Calculated properties

crystal, symmetry, theory, cell volume per atom [Å3/atom]
YBiTe6, Amm2, r²SCAN+rVV10, 30.7
Zr4Sb3 (zirconium antimonide), I-43d, DFT-r2SCAN, 23.0